| Formula | Symmetry | Case | Method | Result |
|---|---|---|---|---|
| Bi3LaTe6 | No. 160 | (11-20) slab | r2SCAN+rVV10 | γ_surf 0.61 J/m^2 |
| TiZr2N | No. 71 | (011) slab | DFT-PBEsol | γ_surf 2.21 J/m^2 |
| In3Zr7N2 | No. 65 | neutral In vacancy (V_In), In-rich chemical potentials | DFT-r2SCAN | defect formation enthalpy ΔH_f 3.15 eV |
| ordered Cd0.2Zn0.8Se | No. 82 | - | r2SCAN+rVV10 | net magnetization 0.00 μ_B/atom |
| WZn3O6 | No. 146 | - | DFT-r2SCAN | bulk elastic modulus 142 GPa |
| In5CuCa | No. 123 | H interstitial (H_i) | DFT-r2SCAN | effective volume of one added hydrogen atom 8.1 Å^3; net spin moment change of the simulation cell after inserting one hydrogen atom 0.00 μB |
| Pb3BaO4 | No. 190 | - | DD-r2SCANH with spin-orbit coupling | calculated bandgap 3.41 eV |
| double perovskite NbAlCa2O6 | - | - | DFT-r2SCAN | particle elongation (Gibbs–Wulff construction) 1.04; flatness of the equilibrium crystal shape 1.03; area fraction of the dominant facet family in the Wulff shape 24 %; Wulff-shape surface energy Σγ_hkl A_hkl/ΣA_hkl 1.46 J/m^2; formation energy of a 5 nm nanoparticle -3.170 eV atom⁻¹; sphericity Ψ of the equilibrium particle shape 0.939 |